Simulation summary

MgGe3Te4 (space group Pm-3m) by r²SCAN+rVV10 => calculated smallest direct gap 0.08 eV